Computed values

formula	method	remark	vacuum work function of the electrode cleaved from the insulator [eV]	work of separation W_sep without relaxation [J m-2]
W₃Ta/a-HfO₂ interface	DFT-r2SCAN	a learned potential made the glass	4.06	3.13
Al3Co on amorphous Al2O3	DFT-r2SCAN	a learned potential made the glass	4.18	1.34
MoTa/a-Al₂O₃ interface	DFT-r2SCAN	a learned potential made the glass	4.00	2.68
Nb₃Ta/a-ZrO₂ interface	DFT-r2SCAN	a learned potential made the glass	3.91	3.39
Ta₃Sb/a-HfO₂ interface	DFT-r2SCAN	a learned potential made the glass	4.25	0.998
AgTi on amorphous HfO2	DFT-r2SCAN	a learned potential made the glass	3.63	2.19
Pt₃Al/a-HfO₂ interface	DFT-r2SCAN	a learned potential made the glass	4.90	2.02
InMg on amorphous ZrO2	DFT-r2SCAN	a learned potential made the glass	3.56	1.80
CoTi/a-HfO₂ interface	DFT-r2SCAN	a learned potential made the glass	3.50	3.46
Hf₃V/a-ZrO₂ interface	DFT-r2SCAN	a learned potential made the glass	3.59	4.67
Co₃Ir/a-HfO₂ interface	DFT-r2SCAN	a learned potential made the glass	4.45	2.04
Mo₃Pt/a-HfO₂ interface	DFT-r2SCAN	a learned potential made the glass	4.10	2.72